Computed values

## Ga2PN (P-4m2), at 4 GPa
PBE results
volume change: -3.427 %